Computed values

bromellite (BeO), complex of a vacancy on the oxygen sublattice and a fluorine atom occupying an oxygen lattice site, q = -1; r2SCAN meta-GGA (remark: such values missed their lab check, which had only other elements; functionals differ on Be's initial-state shifts); initial-state Be 1s ΔBE referenced to the defect-free host (1 atom, distance to defect center 1.2 Å, algebraic minimum over 2 nonequivalent sites at that distance): -1.84 eV; initial-state chemical shift of the beryllium 1s binding energy, referenced to the perfect lattice, for the atom with the higher value of 2 distinct kinds lying 1.2 Å from the centre of the defect: -1.04 eV; mean initial-state Be 1s binding energy shift of 2 atoms at 2.1 Å from the defect centre, relative to the pristine crystal: -0.30 eV; mean initial-state Be 1s binding energy shift of 2 atoms at 2.6 Å from the defect centre, relative to the pristine crystal: -0.02 eV; defect-induced change in the 1s binding energy of one beryllium atom 3.1 Å from the center of the defect (initial-state model, relative to the perfect crystal): -1.74 eV; defect-induced change in the 1s binding energy of one beryllium atom 3.7 Å from the center of the defect (initial-state model, relative to the perfect crystal): -0.62 eV